According to r²SCAN, Hf2SiC3 (Cm) has a calculated band gap of 0.0 eV.